[optB88-vdW] TaMoS4 (P-6m2), Cl_S defect (next to 3 Mo), sublattice concentration 1/16: energy of substitution = 0.66 eV
[r²SCAN+rVV10] MgHfTi2O7 (C2), neutral Li_i defect, 33 atoms/cell: total magnetic moment per cell = 1 μB, maximum local spin moment = 0.337 μB
[DFT-r2SCAN] Y2CuAl3 (P3m1), Ag_Cu defect, sublattice concentration 1/4: energy of substitution = 0.00 eV
[rMS-RPBEl] cubic perovskite BaNbO3 (Pm-3m) (remark: doubtful): electronic DOS in a window of about ±0.4 eV centered on the Fermi energy = 0.287 states/eV per atom
[DFT-r2SCAN] AgInSe2 (AISe), (11-20)-cut slab, thickness t ≈ 9 Å (ordered-cell indices), Te substitution at the outermost Se sites: conduction band minimum below the vacuum level = 4.46 eV
[DFT-PBEsol] YScPd (Pnma), Co_Pd defect, sublattice concentration 1/8: electronic DOS in a window of about ±0.4 eV centered on the Fermi energy = 1.071 states/eV per atom
[DFT-r2SCAN] Pt2CuAl (P4/mmm), As substituting for Al, 1 in 8: energy of substitution = 2.86 eV
[mBEEF] Ni2SnSb (P-6m2), neutral V_Sn defect, 32-site supercell, all Δμ = 0 relative to the elemental phases (remark: doubtful: it includes the strain energy of another functional's geometry): E_f = 2.76 eV
[WC] In5Cl3I2(100) slab (C2/m), 6.3 Å thin film: ionization potential (IP) = 4.73 eV
[DFT-PBEsol] Cd4HgS4Te(100) slab (Imm2), 4.2 Å thin film: conduction band minimum below the vacuum level = 4.03 eV
[r²SCAN+rVV10] Ca3CrN3(001) slab (Cmcm), 10.0 Å thin film: ionization potential (IP) = 3.27 eV
[r²SCAN0] Rb4IrO4 (C2/m), neutral O interstitial, 36-atom cell: calculated ε(lowest unoccupied) − ε(highest occupied) = 2.742 eV, total magnetic moment per cell = 12 μB, maximum local spin moment = 1.479 μB